Simulation summary

| compound | method | remark | reaction energy with each species adsorbed separately [eV] |
|---|---|---|---|
| CH* → C* + H* on Ir(100) | rev-vdW-DF2 | not checked against measurements | 0.09 |